Calculated properties

gaseous InF3(C2H4), name: (ethylene)trifluoroindium / binary-encounter-Bethe (BEB) theory on Hartree-Fock orbitals with an ωB97M-V threshold (remark: not checked against measurements) / total electron impact ionisation cross-section at 15 eV: 0.204 Å² / total electron impact ionisation cross-section at 20 eV: 1.61 Å² / total electron impact ionisation cross-section at 30 eV: 4.78 Å² / total electron impact ionisation cross-section at 50 eV: 8.44 Å² / total electron impact ionisation cross-section at 70 eV: 9.91 Å² / total electron impact ionisation cross-section at 100 eV: 10.5 Å²
gaseous (CF3)2CHOH, name: hexafluoroisopropanol / binary-encounter-Bethe (BEB) theory on Hartree-Fock orbitals with an ωB97M-V threshold (remark: not checked against measurements) / total electron impact ionisation cross-section at 15 eV: 0.148 Å² / total electron impact ionisation cross-section at 20 eV: 0.817 Å² / total electron impact ionisation cross-section at 30 eV: 3.97 Å² / total electron impact ionisation cross-section at 50 eV: 8.17 Å² / total electron impact ionisation cross-section at 70 eV: 10.1 Å² / total electron impact ionisation cross-section at 100 eV: 11.2 Å²
gaseous SeO2F2, name: difluorodioxoselenium / binary-encounter-Bethe (BEB) theory on Hartree-Fock orbitals with an ωB97M-V threshold (remark: not checked against measurements) / total electron impact ionisation cross-section at 15 eV: 0.0794 Å² / total electron impact ionisation cross-section at 20 eV: 0.743 Å² / total electron impact ionisation cross-section at 30 eV: 2.74 Å² / total electron impact ionisation cross-section at 50 eV: 5.11 Å² / total electron impact ionisation cross-section at 70 eV: 6.16 Å² / total electron impact ionisation cross-section at 100 eV: 6.64 Å²
gaseous HfFCl3, name: trichlorofluorohafnium / binary-encounter-Bethe (BEB) theory on Hartree-Fock orbitals with an ωB97M-V threshold (remark: not checked against measurements; Hartree-Fock's electronic state may differ from DFT's) / total electron impact ionisation cross-section at 15 eV: 0.828 Å² / total electron impact ionisation cross-section at 20 eV: 3.90 Å² / total electron impact ionisation cross-section at 30 eV: 8.18 Å² / total electron impact ionisation cross-section at 50 eV: 11.8 Å² / total electron impact ionisation cross-section at 70 eV: 12.7 Å² / total electron impact ionisation cross-section at 100 eV: 12.5 Å²
gaseous SnF3(OH), name: trifluoro(hydroxo)tin / binary-encounter-Bethe (BEB) theory on Hartree-Fock orbitals with an ωB97M-V threshold (remark: not checked against measurements) / total electron impact ionisation cross-section at 15 eV: 0.0856 Å² / total electron impact ionisation cross-section at 20 eV: 0.774 Å² / total electron impact ionisation cross-section at 30 eV: 3.04 Å² / total electron impact ionisation cross-section at 50 eV: 5.50 Å² / total electron impact ionisation cross-section at 70 eV: 6.56 Å² / total electron impact ionisation cross-section at 100 eV: 7.04 Å²
gaseous BOCl, name: chlorooxoboron / binary-encounter-Bethe (BEB) theory on Hartree-Fock orbitals with an ωB97M-V threshold (remark: not checked against measurements) / total electron impact ionisation cross-section at 15 eV: 0.293 Å² / total electron impact ionisation cross-section at 20 eV: 1.40 Å² / total electron impact ionisation cross-section at 30 eV: 3.29 Å² / total electron impact ionisation cross-section at 50 eV: 5.01 Å² / total electron impact ionisation cross-section at 70 eV: 5.51 Å² / total electron impact ionisation cross-section at 100 eV: 5.52 Å²
gaseous CrO2H2, name: dihydridodioxochromium / binary-encounter-Bethe (BEB) theory on Hartree-Fock orbitals with an ωB97M-V threshold (remark: not checked against measurements; its ionization threshold is unsure; Hartree-Fock's electronic state may differ from DFT's) / total electron impact ionisation cross-section at 15 eV: 0.282 Å² / total electron impact ionisation cross-section at 20 eV: 1.49 Å² / total electron impact ionisation cross-section at 30 eV: 3.52 Å² / total electron impact ionisation cross-section at 50 eV: 5.42 Å² / total electron impact ionisation cross-section at 70 eV: 6.07 Å² / total electron impact ionisation cross-section at 100 eV: 6.28 Å²
gaseous SiF2(OH)2, name: difluorodihydroxysilane / binary-encounter-Bethe (BEB) theory on Hartree-Fock orbitals with an ωB97M-V threshold (remark: not checked against measurements) / total electron impact ionisation cross-section at 15 eV: 0.0911 Å² / total electron impact ionisation cross-section at 20 eV: 0.839 Å² / total electron impact ionisation cross-section at 30 eV: 3.11 Å² / total electron impact ionisation cross-section at 50 eV: 5.63 Å² / total electron impact ionisation cross-section at 70 eV: 6.70 Å² / total electron impact ionisation cross-section at 100 eV: 7.17 Å²
gaseous BOF2, name: difluorooxoboron / binary-encounter-Bethe (BEB) theory on Hartree-Fock orbitals with an ωB97M-V threshold (remark: not checked against measurements) / total electron impact ionisation cross-section at 15 eV: 0.0209 Å² / total electron impact ionisation cross-section at 20 eV: 0.269 Å² / total electron impact ionisation cross-section at 30 eV: 1.55 Å² / total electron impact ionisation cross-section at 50 eV: 3.14 Å² / total electron impact ionisation cross-section at 70 eV: 3.88 Å² / total electron impact ionisation cross-section at 100 eV: 4.27 Å²
gaseous IrF6, name: iridium hexafluoride / binary-encounter-Bethe (BEB) theory on Hartree-Fock orbitals with an ωB97M-V threshold (remark: not checked against measurements; its ionization threshold is unsure; Hartree-Fock's electronic state may differ from DFT's) / total electron impact ionisation cross-section at 15 eV: 0.119 Å² / total electron impact ionisation cross-section at 20 eV: 0.699 Å² / total electron impact ionisation cross-section at 30 eV: 3.30 Å² / total electron impact ionisation cross-section at 50 eV: 6.70 Å² / total electron impact ionisation cross-section at 70 eV: 8.31 Å² / total electron impact ionisation cross-section at 100 eV: 9.24 Å²
gaseous RuO4, name: ruthenium tetroxide / binary-encounter-Bethe (BEB) theory on Hartree-Fock orbitals with an ωB97M-V threshold (remark: not checked against measurements; its ionization threshold is unsure; Hartree-Fock's electronic state may differ from DFT's) / total electron impact ionisation cross-section at 15 eV: 0.368 Å² / total electron impact ionisation cross-section at 20 eV: 1.65 Å² / total electron impact ionisation cross-section at 30 eV: 4.27 Å² / total electron impact ionisation cross-section at 50 eV: 7.04 Å² / total electron impact ionisation cross-section at 70 eV: 8.11 Å² / total electron impact ionisation cross-section at 100 eV: 8.55 Å²
gaseous BH3(CO), name: carbonyltrihydridoboron / binary-encounter-Bethe (BEB) theory on Hartree-Fock orbitals with an ωB97M-V threshold (remark: not checked against measurements) / total electron impact ionisation cross-section at 15 eV: 0.548 Å² / total electron impact ionisation cross-section at 20 eV: 1.69 Å² / total electron impact ionisation cross-section at 30 eV: 3.58 Å² / total electron impact ionisation cross-section at 50 eV: 5.19 Å² / total electron impact ionisation cross-section at 70 eV: 5.59 Å² / total electron impact ionisation cross-section at 100 eV: 5.51 Å²
gaseous [GaF3]2, name: gallium trifluoride dimer / binary-encounter-Bethe (BEB) theory on Hartree-Fock orbitals with an ωB97M-V threshold (remark: not checked against measurements; its ionization threshold is unsure) / total electron impact ionisation cross-section at 15 eV: 0.00890 Å² / total electron impact ionisation cross-section at 20 eV: 0.662 Å² / total electron impact ionisation cross-section at 30 eV: 3.48 Å² / total electron impact ionisation cross-section at 50 eV: 6.99 Å² / total electron impact ionisation cross-section at 70 eV: 8.76 Å² / total electron impact ionisation cross-section at 100 eV: 9.79 Å²
gaseous SF4, name: sulfur tetrafluoride / binary-encounter-Bethe (BEB) theory on Hartree-Fock orbitals with an ωB97M-V threshold (remark: not checked against measurements) / total electron impact ionisation cross-section at 15 eV: 0.112 Å² / total electron impact ionisation cross-section at 20 eV: 0.494 Å² / total electron impact ionisation cross-section at 30 eV: 2.22 Å² / total electron impact ionisation cross-section at 50 eV: 4.48 Å² / total electron impact ionisation cross-section at 70 eV: 5.55 Å² / total electron impact ionisation cross-section at 100 eV: 6.12 Å²
gaseous MoH2F4, name: tetrafluorodihydridomolybdenum / binary-encounter-Bethe (BEB) theory on Hartree-Fock orbitals with an ωB97M-V threshold (remark: not checked against measurements; Hartree-Fock's electronic state may differ from DFT's) / total electron impact ionisation cross-section at 15 eV: 0.172 Å² / total electron impact ionisation cross-section at 20 eV: 0.838 Å² / total electron impact ionisation cross-section at 30 eV: 3.39 Å² / total electron impact ionisation cross-section at 50 eV: 6.15 Å² / total electron impact ionisation cross-section at 70 eV: 7.37 Å² / total electron impact ionisation cross-section at 100 eV: 7.98 Å²